Simulation summary

Calculations on an H atom (neighbours Zn at 1.72 Å (which has 4 O), In at 1.79 Å (5 O); nearest O at 2.35 and 2.48 Å) at interstitial H (charge -1; as H on metal; nearest metals Zn at 1.7 Å, In at 1.8 Å, Zn at 2.8 Å, In at 2.8 Å and Ga at 2.9 Å) in glassy InGaZnO₄ with LAK on r2SCAN geometries (remark: such values missed their lab check, which had only other elements; a learned potential made the glass; usually not the lowest form at this charge) yield a quadrupole coupling C_Q of ²H of 0.082 MHz and a field-gradient asymmetry η of 0.03.